KC2As [Cmcm], isolated O solute atom
functional: DFT-r2SCAN
enthalpy of solution of O substituting for C: 3.31 eV
enthalpy of solution of O substituting for C at the solubility limit: 6.57 eV
O_C defect relaxation volume ΔV_rel: -1.5 Å3

Sc4Ta2C5 [P-3m1], dilute O solute
functional: DFT-r2SCAN
enthalpy of solution of O substituting for C: -8.64 eV
enthalpy of solution of O substituting for C at the solubility limit: -1.79 eV
O_C defect relaxation volume ΔV_rel: -2.1 Å3

KAuC [Cmcm], isolated O solute atom
functional: DFT-r2SCAN
enthalpy of solution of O substituting for C: 3.19 eV
enthalpy of solution of O substituting for C at the solubility limit: 6.89 eV
O_C defect relaxation volume ΔV_rel: -2.1 Å3

TaW3C4 [P-6m2], isolated O solute atom
functional: DFT-r2SCAN
enthalpy of solution of O substituting for C: -3.93 eV
enthalpy of solution of O substituting for C at the solubility limit: -0.01 eV
O_C defect relaxation volume ΔV_rel: -0.5 Å3